Computed values

α-cristobalite SiO2(101) with 4.9 single silanols per nm², surface O atom (bonded to H and Si, and to Hf of the adsorbate; level with the adsorbate-free surface's top heavy atom) beside the adsorbed product of the step O-Hf(NEtMe)3* + H → O-Hf(NEtMe)2(NMeCHMe)* + H2 (earlier: Hf(NEtMe)4 binds at O-H and loses NEtMe as HNEtMe), coverage 0.61 per nm²; HSE06 ΔSCF on r2SCAN+rVV10 geometries (remark: its lab check passed, but had no case like this; the product may have lower forms; less sure, as electrons probably drifted into a level that the hole pulls down); O 1s core ionization energy (relative to the vacuum level of the surface with no adsorbate, calibrated using one experimental peak): 538.97 eV; O 1s binding energy shift relative to the substrate peak: 1.02 eV
fluorinated α-Al2O3(1-102), with 8.2 terminal F and 8.2 bridging F per nm²; PBEsol ΔSCF on r2SCAN+rVV10 geometries (remark: its lab check passed, but had no case like this; the surface is metastable, as it has a lower form); O 1s core-electron binding energy (CEBE) in the slab interior at ~6 Å depth, referred to vacuum and anchored to one measured line: 540.98 eV